{"compound": "uncoated rutile-phase GeO2(110)", "system": "ordered monolayer of the phosphonic acid C10H6F17O3P (R-PO(OH)2 → RPO3H* + H*, R = 1H,1H,2H,2H-perfluorodecyl, H* on a surface anion)", "method": "optB88-vdW on rev-vdW-DF2 geometries", "remark": "not checked against measurements; sensitive to the slab's thickness; a small difference, which magnifies errors; at one density or more, a proton has passed between the heads, so the equation gives their average form", "reaction energy per added molecule (on going from 2.80 to 3.74 per nm², negative if favourable) [eV]": -2.6}
{"compound": "bare Ta(110) substrate", "system": "ordered monolayer of the carboxylic acid C7H6O2 (R-COOH → RCOO* + ½ H2, R = phenyl)", "method": "rev-vdW-DF2", "remark": "not checked against measurements; a small difference, which magnifies errors; at one density or more, a carboxylate has bent over, and binds through its carbon too", "reaction energy per added molecule (on going from 3.72 to 4.35 per nm², negative if favourable) [eV]": -3.2, "reaction energy per added molecule (on going from 4.35 to 5.21 per nm², negative if favourable) [eV]": -0.9}
{"compound": "uncoated rutile-phase TiO2(110)", "system": "ordered monolayer of the phosphonic acid C4H11O3P (R-PO(OH)2 → RPO3H* + H*, R = butyl, H* on a surface anion)", "method": "optB88-vdW on rev-vdW-DF2 geometries", "remark": "not checked against measurements; sensitive to the slab's thickness; a small difference, which magnifies errors; at one density or more, not every molecule is bonded to the surface; at one density or more, protons moved, so the layer isn't quite the equation's product", "reaction energy per added molecule (on going from 3.49 to 5.23 per nm², negative if favourable) [eV]": -1.5}